Simulation summary

(0001) surface of β-Si3N4 bearing 6.0 NH2 and 6.0 NH per square nanometer, band of the scissor of NH2 bonded to Hf (mixed with the scissor of NH2 bonded to Hf and Si; 3 modes per cell) at the reacting site before the step N-H* + N-Hf(NH2)3* → (N)2Hf(NH2)2* + NH3 (earlier: HfCl4 binds at N-H and loses Cl as HCl, then NH3 replaces the grafted group's Cl with NH2, releasing HCl (three times)), slab model with a cell area of 1.5 nm² | DFT-PBEsol (remark: such values missed their lab check in r2SCAN+rVV10) | harmonic wavenumber (intensity-weighted mean) 1475 cm-1
hydroxyl-terminated monoclinic HfO2(-111) with 2.3 terminal and 2.3 bridged OH per nm², band of the O-H stretch of hydrogen-bonded OH bonded to two Hf (the 3rd highest in wavenumber of 3 such; one mode per cell) at the reacting site after the step O-H* + TaCl5 → O-TaCl4* + HCl, slab model with a cell area of 1.3 nm² | DFT-PBEsol (remark: such values missed their lab check in r2SCAN+rVV10; the product may have lower forms) | harmonic wavenumber 2584 cm-1
zinc-blende gallium arsenide (F-43m), pair made of a gallium antisite on the arsenic site and arsenic-site oxygen, charge +1, C1 symmetry, local vibrational mode: the highest of 2 | HSE06 at r2SCAN's lattice (remark: the ground state's spin is unsure; the cell may be too small) | harmonic wavenumber (64-site cell, one k-point) 463 cm-1
wurtzite gallium nitride, pair made of nitrogen-site phosphorus and fluorine at an interstitial site, charge +3, C1 symmetry, local vibrational mode: the 2nd highest of 5, in a phonon gap | DFT-r2SCAN (remark: its lab check passed, but had no case like this; the structure may be metastable in r2SCAN) | harmonic wavenumber 482 cm-1
clean Ru(0001), band of the symmetric Ru-N stretch of NH2 bonded to two Ru (one mode per cell) at the reacting site before the step NH2* → NH* + H* (earlier: NH2 is adsorbed alone), slab model with a cell area of 1.0 nm² | DFT-PBEsol (remark: such values missed their lab check in r2SCAN+rVV10) | harmonic wavenumber 518 cm-1
α-cristobalite SiO2(101) with a single-silanol density of 4.9 nm⁻², band of the Si-O stretch of O bonded to Hf and Si (mixed with the Hf-O stretch of O bonded to Hf and Si; one mode per cell) at the reacting site before the step O-HfCl3* + H2O2 → O-HfCl2(OOH)* + HCl (earlier: HfCl4 binds at O-H and loses Cl as HCl), slab model with a cell area of 1.6 nm² | rev-vdW-DF2 (remark: such values missed their lab check in r2SCAN+rVV10) | harmonic wavenumber 997 cm-1
cubic Y2O3 (Ia-3), Al on Y's site next to N on O's site, charge +2, C1 symmetry, local vibrational mode: the highest of 5, mainly a stretch of O-N | DFT-r2SCAN (remark: its lab check passed, but had no case like this) | harmonic wavenumber 950 cm-1 | harmonic wavenumber (¹⁵N in place of ¹⁴N at the defect's N) 934 cm-1 | harmonic wavenumber (¹⁸O in place of ¹⁶O at an O 1.41 Å from the defect's N) 925 cm-1
β-gallium oxide, pair made of gallium-site silicon and interstitial oxygen, charge +1, at a 4-fold site of Ga and a 3-fold site of O, Cs symmetry, local vibrational mode: the 2nd highest of 5 | HSE06 at r2SCAN's lattice (remark: its lab check passed, but had no case like this) | harmonic wavenumber 957 cm-1